Computed values

Within DFT-PBEsol, Ta₂RuGe₂ (P4/mbm) (lattice fixed to that of Hf₂RuGe₂) is found to have a K0 of 152 GPa.
NbMoCr₂N₂ (P4mm) was studied in SevenNet-l3i5 (machine-learned potential), where its K0 equals 189 GPa.
BaCdIrZn6 (P3m1) was studied in DFT-r2SCAN, where its K0 equals 64 GPa.
Mg₂TiPb (P4/mmm) (lattice fixed to that of Mg₂TiHg) was studied in MACE-MPA-0 (machine-learned potential), where its K0 equals 73 GPa.
SrBa₂PbTe₄ (P2/m) was studied in DFT-r2SCAN, where its K0 equals 34 GPa.
Within DFT-r2SCAN, Y₂InGaC₂O₂ (P3m1) is found to have a K0 of 146 GPa.
Within DFT-r2SCAN, InScN₂ (Pmc2₁) is found to have a K0 of 142 GPa.
Within SevenNet-0 (machine-learned potential), Ge₅Si₈C (R3m) is found to have a K0 of 76 GPa.
Within DFT-PBEsol, BaSn₃S₄ (Cmmm) is found to have a K0 of 57 GPa.
Within DFT-r2SCAN, CaAuAg₃ (I4mm) is found to have a K0 of 71 GPa.
Within MACE-MPA-0 (machine-learned potential), Pb2CN2Cl2 (C2/m) (remark: doubtful: it relaxed to a cell whose proportions differ from the given one's by over 8%) is found to have a K0 of 25 GPa.
Within DFT-r2SCAN, CuHf (Pm3̄m) is found to have a K0 of 140 GPa.
Within DFT-r2SCAN, Ga₂In₄AsSb₅ (Pmm2) is found to have a K0 of 47 GPa.
Within PET-OMat-S (machine-learned potential), MnRuSi₂ (P2₁) is found to have a K0 of 166 GPa.
ZnNiN (P4/mmm) was studied in vdW-DF3-opt1, where its K0 equals 165 GPa.
Within DFT-PBEsol, Cr4Zn2CO (P-3m1) (remark: not the ground state; doubtful) is found to have a K0 of 198 GPa.